Calculated properties

Crystal & Symmetry & Case & Functional & Remark & Result \\
\hline
CaMgPd2Zn & I-4m2, No. 119 & - & DFT (r2SCAN) & - & ρab (phonon-limited, 300 K) 8.362 μΩ-cm; phonon resistivity ρph parallel to c at T = 300 K 7.826 μΩ-cm; dimensionless electron–phonon coupling λel-ph 0.202; mean free path of electrons at 300 K 18.95 nm \\
Zr2C (dizirconium carbide) & P4_2/mnm, No. 136 & - & DFT (PBEsol) & - & ρab (phonon-limited, 300 K) 22.23 μΩ-cm; phonon resistivity ρph parallel to c at T = 300 K 21.11 μΩ-cm; dimensionless electron–phonon coupling λel-ph 0.337; mean free path of electrons at 300 K 6.346 nm \\
TiAs & P63/mmc & - & DFT (PBEsol) & - & ρab (phonon-limited, 300 K) 30.36 μΩ-cm; phonon resistivity ρph parallel to c at T = 300 K 36.29 μΩ-cm; dimensionless electron–phonon coupling λel-ph 0.166; mean free path of electrons at 300 K 8.128 nm \\
Ta2W4Ti & R-3m, No. 166 & - & DFT (r2SCAN) & - & ρab (phonon-limited, 300 K) 14.45 μΩ-cm; phonon resistivity ρph parallel to c at T = 300 K 14.36 μΩ-cm; dimensionless electron–phonon coupling λel-ph 0.538; mean free path of electrons at 300 K 5.642 nm \\
PtCuAl2 & I-4m2 & - & DFT (r2SCAN) & - & ρab (phonon-limited, 300 K) 7.054 μΩ-cm; phonon resistivity ρph parallel to c at T = 300 K 14.06 μΩ-cm; dimensionless electron–phonon coupling λel-ph 0.251; mean free path of electrons at 300 K 18.82 nm \\
NbTiN & P31m, No. 157 & - & DFT (r2SCAN) & doubtful & ρab (phonon-limited, 300 K) 72.43 μΩ-cm; phonon resistivity ρph parallel to c at T = 300 K 56.89 μΩ-cm; dimensionless electron–phonon coupling λel-ph 0.290; mean free path of electrons at 300 K 5.143 nm \\
Pd2Au & I4/mmm, No. 139 & - & DFT (r2SCAN) & - & ρab (phonon-limited, 300 K) 7.842 μΩ-cm; phonon resistivity ρph parallel to c at T = 300 K 8.468 μΩ-cm; dimensionless electron–phonon coupling λel-ph 0.248; mean free path of electrons at 300 K 15.07 nm \\
ScTiB4 & P6/mmm, No. 191 & - & DFT (r2SCAN) & doubtful: two programs disagree under PBEsol & ρab (phonon-limited, 300 K) 6.776 μΩ-cm; phonon resistivity ρph parallel to c at T = 300 K 7.956 μΩ-cm \\
Ca4GaP & P4/mmm, No. 123 & - & DFT (PBEsol) & doubtful & ρab (phonon-limited, 300 K) 102.2 μΩ-cm; phonon resistivity ρph parallel to c at T = 300 K 109.9 μΩ-cm; dimensionless electron–phonon coupling λel-ph 0.233; mean free path of electrons at 300 K 6.216 nm \\
La4SnP & P4/mmm, No. 123 & - & DFT (r2SCAN) & - & ρab (phonon-limited, 300 K) 45.81 μΩ-cm; phonon resistivity ρph parallel to c at T = 300 K 53.63 μΩ-cm; dimensionless electron–phonon coupling λel-ph 0.301; mean free path of electrons at 300 K 5.356 nm \\
TaCu3 & P4/mmm, No. 123 & - & DFT (PBEsol) & - & ρab (phonon-limited, 300 K) 13.85 μΩ-cm; phonon resistivity ρph parallel to c at T = 300 K 36.27 μΩ-cm; dimensionless electron–phonon coupling λel-ph 0.557; mean free path of electrons at 300 K 5.081 nm \\
Co3PtSi4 & R3, No. 146 & on the lattice of Co3NiSi4 & DFT (PBEsol) & - & ρab (phonon-limited, 300 K) 33.06 μΩ-cm; phonon resistivity ρph parallel to c at T = 300 K 28.74 μΩ-cm; dimensionless electron–phonon coupling λel-ph 0.313; mean free path of electrons at 300 K 5.621 nm \\
Ta4AuC2S & P-6m2, No. 187 & - & DFT (r2SCAN) & - & ρab (phonon-limited, 300 K) 30.95 μΩ-cm; phonon resistivity ρph parallel to c at T = 300 K 79.88 μΩ-cm; dimensionless electron–phonon coupling λel-ph 0.480; mean free path of electrons at 300 K 5.008 nm \\
Mo3Cu2Al & P4/mmm & - & DFT (r2SCAN) & doubtful & ρab (phonon-limited, 300 K) 15.54 μΩ-cm; phonon resistivity ρph parallel to c at T = 300 K 55.36 μΩ-cm; dimensionless electron–phonon coupling λel-ph 0.475; mean free path of electrons at 300 K 6.516 nm \\
YRhP & P-62m & - & DFT (r2SCAN) & - & ρab (phonon-limited, 300 K) 234.4 μΩ-cm; phonon resistivity ρph parallel to c at T = 300 K 116.2 μΩ-cm; dimensionless electron–phonon coupling λel-ph 1.777; mean free path of electrons at 300 K 1.614 nm \\
MoVN & P3m1 & on the lattice of TiVN & DFT (r2SCAN) & - & ρab (phonon-limited, 300 K) 27.83 μΩ-cm; phonon resistivity ρph parallel to c at T = 300 K 21.90 μΩ-cm; dimensionless electron–phonon coupling λel-ph 1.057; mean free path of electrons at 300 K 2.352 nm \\
TaNb2Si3C6 & P3m1 & - & DFT (r2SCAN) & - & ρab (phonon-limited, 300 K) 82.83 μΩ-cm; phonon resistivity ρph parallel to c at T = 300 K 433.7 μΩ-cm; dimensionless electron–phonon coupling λel-ph 0.660; mean free path of electrons at 300 K 2.634 nm \\
Mg3RhAg2 & P4/mmm, No. 123 & - & DFT (r2SCAN) & - & ρab (phonon-limited, 300 K) 5.743 μΩ-cm; phonon resistivity ρph parallel to c at T = 300 K 5.079 μΩ-cm; dimensionless electron–phonon coupling λel-ph 0.187; mean free path of electrons at 300 K 23.83 nm \\
B4N3As & P3m1, No. 156 & +2.4% biaxial strain in the (0001) plane, other dimensions held & DFT (r2SCAN) & - & ρab (phonon-limited, 300 K) 60.77 μΩ-cm; phonon resistivity ρph parallel to c at T = 300 K 154.2 μΩ-cm; mean free path of electrons at 300 K 6.380 nm \\
Ni3CuSn2 & P6/mmm, No. 191 & - & DFT (r2SCAN) & - & ρab (phonon-limited, 300 K) 14.94 μΩ-cm; phonon resistivity ρph parallel to c at T = 300 K 3.719 μΩ-cm; dimensionless electron–phonon coupling λel-ph 0.131; mean free path of electrons at 300 K 22.13 nm \\
TaW2Nb2 & I4/mmm, No. 139 & - & DFT (r2SCAN) & - & ρab (phonon-limited, 300 K) 9.388 μΩ-cm; phonon resistivity ρph parallel to c at T = 300 K 13.87 μΩ-cm; dimensionless electron–phonon coupling λel-ph 0.599; mean free path of electrons at 300 K 7.166 nm \\
NbCu2 & P6/mmm, No. 191 & - & DFT (r2SCAN) & doubtful & ρab (phonon-limited, 300 K) 33.49 μΩ-cm \\
Ag2Cu & P63/mmc & on the lattice of Pt2Cu & DFT (PBEsol) & - & ρab (phonon-limited, 300 K) 1.985 μΩ-cm; phonon resistivity ρph parallel to c at T = 300 K 2.048 μΩ-cm; dimensionless electron–phonon coupling λel-ph 0.140; mean free path of electrons at 300 K 40.68 nm \\
SrAg2GeP & I4mm, No. 107 & - & DFT (r2SCAN) & - & ρab (phonon-limited, 300 K) 15.32 μΩ-cm; phonon resistivity ρph parallel to c at T = 300 K 18.17 μΩ-cm; dimensionless electron–phonon coupling λel-ph 0.247; mean free path of electrons at 300 K 14.32 nm \\